DFT results

r2SCAN+rVV10 on rescaled r2SCAN geometries predicts that an interstitial H atom in Nb$_{4}$N$_{3}$ (space group I4/mmm) (at 1 bar H$_{2}$, assuming no compound formation) (remark: not checked against measurements; beyond the dilute limit, so only a formal value) has a log10 of the solubility in H atoms per host atom (100 °C) of 3.2, a log10 of the solubility in H atoms per host atom (400 °C) of -0.1 and a log10 of the solubility in H atoms per host atom (800 °C) of -1.5.
r2SCAN meta-GGA predicts that diffusion of the interstitial N along the coincidence interface of tetragonal MoSi2(110) with Si-terminated 3C-SiC(111) (matched at 4:9 surface cells, rotated by 0.1°, SiC strained by -2% and -2.3%) (remark: this method missed its lab check; an idealized interface) has a migration barrier (along [-111]) of 2.39 eV, a migration barrier (in the plane, perpendicular to [-111]) of 3.01 eV, a migration barrier in the easiest direction minus the bulk's of 1.43 eV and a migration barrier in the easiest direction minus the bulk's, plus the segregation energy of -3.53 eV.
ωB97M-V//ωB97X-D3(BJ) predicts that the product complex of the gas-phase protolysis Sc(MeCp)3 + HI → Sc(MeCp)2I + MeCpH (singlet; MeCpH: 1-methylcyclopentadiene) (remark: not checked against measurements) has an enthalpy at 298 K relative to the separated reactants of -148.0 kJ/mol.
transition-state theory on ωB97M-V//r2SCAN+rVV10 predicts that the reaction O-H* + O-AlMe(OiPr)* → (O)2Al(OiPr)* + CH4 (later ligand exchange; following O-H* + AlMe2(OiPr) → O-AlMe(OiPr)* + CH4; the grafted Al is bonded to one O and one OH of the surface) on monoclinic HfO$_{2}$($\bar{1}$11) with hydroxyl coverages of 2.3 OH/nm² (terminal) and 2.3 OH/nm² (bridging) (lateral cell area of 1.31 nm²) (remark: r2SCAN+rVV10 missed its lab check on barriers) has a log10 of the rate constant of crossing the barrier in s⁻¹ (100 °C) of -11.4, a log10 of the rate constant of crossing the barrier in s⁻¹ (200 °C) of -6.2, a log10 of the rate constant of crossing the barrier in s⁻¹ (300 °C) of -2.8 and a log10 of the rate constant of crossing the barrier in s⁻¹ (400 °C) of -0.5.
HSE06 hybrid DFT predicts that Ti-site Mn in rutile TiO$_{2}$ (charge -1, spin 2, about D2h symmetry, nucleus: Ti with 6 O at 1.89 to 2.00 Å, 2.9 Å from the atom with the most spin, mean of 2 alike) (remark: hardly checked against measurements for such a metal) has a principal ⁴⁷Ti hyperfine value (smallest in size) of -0.77 MHz, a principal ⁴⁷Ti hyperfine value (middle in size) of -0.81 MHz, a principal ⁴⁷Ti hyperfine value (largest in size) of -1.34 MHz and a core-polarization part of the isotropic ⁴⁷Ti hyperfine coupling of 0.27 MHz.
r2SCAN meta-GGA gives a Zn atom (bonded to 4 O; 3.88 Å from the defect) at an O vacancy (charge 0; the missing O was bonded to 1 In, 2 Ga and 1 Zn; nearest metals In at 1.6 Å, Ga at 2.0 Å, Zn at 2.1 Å, Ga at 2.2 Å and Zn at 3.6 Å) in amorphous phase of In-Ga-Zn-O with 1:3:2 cation stoichiometry (remark: not checked against measurements; a learned potential made the glass; with the core hole its sign may differ) an initial-state Zn 1s binding-energy shift (relative to its element's mean in the defect-free film) of -0.51 eV and an initial-state Zn 1s binding-energy shift (relative to the same atom without the defect) of -0.07 eV.
DFT (PBEsol) gives the band of the O-H stretch of hydrogen-bonded OH bonded to Si (the higher in wavenumber of 2 such; one mode per cell) at the reacting site after the step O-Hf(C5H5)(NMe2)2* → O-HfH(C5H5)(NMe2)* + MeN=CH2 (earlier: HfCp(NMe2)3 binds at O-H and loses NMe2 as HNMe2) on OH-terminated α-cristobalite SiO$_{2}$(101) with 4.9 single Si-OH groups per nm² (A$_{cell}$ = 1.6 nm²) (remark: such values missed their lab check in r2SCAN+rVV10; the product may have lower forms) a harmonic wavenumber of 3329 cm-1.
HSE06 hybrid DFT gives Al-site Fe in rhombohedral perovskite LaAlO$_{3}$ (μ$_{tot}$(q = 0) = 5 μB, μ$_{tot}$(q = -1) = 4 μB) (remark: from an extrapolated curve; such barriers missed their lab check, and real ones can be far lower) a classical capture barrier from the configuration-coordinate curves (electron capture at charge 0) of 0.16 eV.
DFT (PBEsol) predicts that substitutional Sc on the Ir site at the 1/2⟨110⟩ 60° dislocation in Ir (space group Fm$\bar{3}$m) (slip vector 1/2⟨110⟩ on (111), line sense along ⟨110⟩, one defect per 8.1 Å of dislocation length) has a distance of its best site from the core's centre of 3.6 Å.
rev-vdW-DF2 gives CH$_{3}$OH(ads) → CH$_{3}$O(ads) + H(ads) on chd-precovered (1.9 nm⁻²) Ru(0001) (1.59 nm² cell, chd: 1,3-cyclohexadiene) a O-H distance in the transition state (breaking bond) of 1.41 Å, a magnitude of the transition state's imaginary frequency (rigid slab) of 1163 cm-1, a net Bader charge on the adsorbate in the transition state of -0.41 e and a zero-point correction to the forward barrier of -0.22 eV.
r2SCAN + T-matrix and Boltzmann transport gives Zr-site Fe in monoclinic ZrO$_{2}$ (-1 charge state with 5 unpaired electrons, scattering of phonons by free carriers excluded, 1×10^20 cm^-3 defects, axes labelled so that a < b < c) (remark: this method missed its lab check on dopants that give free carriers; the defect's scattering is probably a little low; leaves out scattering by the defect's spin or reorientation; the host's anharmonic force constants fit less well than usual) a lattice thermal conductivity at 300 K (along a) of 9.03 W/(m K), a lattice thermal conductivity at 300 K (along b) of 10.4 W/(m K) and a lattice thermal conductivity at 300 K (perpendicular to a and b) of 8.15 W/(m K).
HSE06-D3//r2SCAN+rVV10 gives NH$_{2}$ on Ge(100)-(2×1) where every dimer carries one SH on one atom and one H on the other, the SH always on the same side of the row (not dissociated, surface concentration 0.78E14 cm-2) (remark: not checked against measurements; at best metastable, as a reacted form is lower in r2SCAN+rVV10; a bond of the surface opens) an adsorption energy (negative if bound) of -1.58 eV.